Simulation summary

crystal	case	theory	remark	result
amorphous InGaZnO4	O atom (bonded to 1 In, 1 Ga and 1 Zn; 3.57 Å from the defect) at interstitial H (charge -1; as a hydroxyl; nearest metals Ga at 2.3 Å, Ga at 2.5 Å, Zn at 2.8 Å, In at 2.9 Å and In at 3.0 Å)	LAK on r2SCAN geometries	such values missed their lab check; a learned potential made the glass; it may ionize in a larger cell; metals trap two of the electrons, and in HSE06 such forms are almost never as stable as charge +1; includes a lasting rearrangement of the glass	NQCC C_Q for ¹⁷O 4.00 MHz
amorphous In-Ga-Zn oxide (In:Ga:Zn = 4:2:3)	O atom (bonded to 2 In and 1 Ga; 3.27 Å from the defect) at an O vacancy (charge 0; the missing O was bonded to 2 In and 1 Ga; nearest metals Ga at 1.4 Å, In at 1.8 Å, In at 2.3 Å, Zn at 2.7 Å and Zn at 3.4 Å)	DFT-r2SCAN	such values missed their lab check; a learned potential made the glass	NQCC C_Q for ¹⁷O 5.34 MHz; η (EFG) 0.30